TiNiCu₄Al₂ in Pmmm, no. 47 was studied in r2SCAN meta-GGA, where its density of states within about 0.2 eV of the Fermi level equals 0.556 states/eV per atom.
CoCd in P6/mmm (spins parallel) was studied in r2SCAN meta-GGA, where its density of states within about 0.2 eV of the Fermi level equals 0.653 states/eV per atom, its spin polarisation near the Fermi level equals -53.85 % and its largest spin moment on one atom equals 1.607 μB.
Within MACE-MPA-0 (machine-learned potential), BaVNiP2 in I-4m2 (remark: without LO-TO splitting) is found to have a highest zone-center phonon of 301 cm⁻¹.
Within r2SCAN meta-GGA, MnPd₃Ag₄ in Immm, no. 71 (non-spin-polarized) is found to have a volume of 15.6 Å³ per atom.
Within evGW@r²SCAN, NiMoF₆ in R3̄, no. 148 is found to have a theoretical smallest direct gap of 4.514 eV.
Within HSE06 hybrid DFT, Sr₃Cu₂O₅ in Immm, no. 71 is found to have a theoretical band gap of 0.00 eV.
Within GFN1-xTB (tight binding), Nb4GaS8 in F-43m (at 8 GPa) is found to have a density of states within about 0.4 eV of the Fermi level of 0.824 states/eV per atom.
VCr₅Sn₂ in P4̄m2, no. 115 was studied in DFT (PBEsol), where its density of states within about 0.2 eV of the Fermi level equals 0.871 states/eV per atom.
Within HSE06+D3(BJ), C6H2B2Cl2Se4 in P-1 (-3% biaxial strain in the (001) plane) is found to have an electron effective mass of 1.15 electron masses.
Within MVS, Hf₆AlGaN in F4̄3m, no. 216 is found to have a theoretical band gap of 0.00 eV.
Zr2HfCu3 in P4/mmm was studied in DFT (PBEsol), where its lowest optical phonon at the zone centre (negative if imaginary) equals 70.56 cm⁻¹.
Within r2SCAN meta-GGA, Y₃AgCd₂ in P3̄m1, no. 164 is found to have a formation energy of -0.39 eV per atom.
C4Te6 in P21/c was studied in rVV10, where its hole mass (harmonic mean over directions) equals 0.705 m_e.
Within BEEF-vdW, Ag₃ZrF₇ in R3m, no. 160 (remark: doubtful: it includes the strain energy of another functional's geometry) is found to have a formation energy of -2.35 eV per atom.
Within HSE06 hybrid DFT, FeRh₄ZnSn₂ in P4/mmm, no. 123 (remark: not the ground state) is found to have a density of states within about 0.2 eV of the Fermi level of 0.306 states/eV per atom, a spin polarisation near the Fermi level of -39.95 % and a largest spin moment on one atom of 3.647 μB.
AlPGeS in P3m1, no. 156 was studied in DD-RSH-CAM, where its theoretical band gap equals 1.83 eV.
BaIr₂Ga₅ in Immm, no. 71 was studied in vdW-DF-C09 (remark: doubtful: it includes the strain energy of another functional's geometry), where its formation energy equals -0.46 eV per atom.
Within PET-OMat-S+D3(BJ) (machine-learned potential), Ba₃As₂Bi in P6̄2m, no. 189 (remark: without LO-TO splitting) is found to have a highest zone-center phonon of 180 cm⁻¹.
Within DFT-LDA, H₅NCl₂ in Imm2, no. 44 ([010], [001] shear strain component = +1.8%) is found to have an electron effective mass of 0.44 electron masses.
Within r2SCAN meta-GGA, Ni2SiGe in Fm-3m (at 12 GPa) is found to have a volume of 11.1 Å³ per atom.
Within MACE-MPA-0 (machine-learned potential), GaB₄P₄Sb in Imm2, no. 44 is found to have a volume of 14.4 Å³ per atom.
Within HSE06+D3, α-O in C2/m (started as C2/m) is found to have a largest spin moment on one atom of 0.831 μB.
URuAl5 in P4/mmm was studied in HSE06 hybrid DFT (remark: not the ground state; doubtful: it includes the strain energy of another functional's geometry), where its formation energy equals -0.56 eV per atom.
Within DFT-LDA, CO2 in Pa-3 is found to have an electron effective mass of 1.61 electron masses.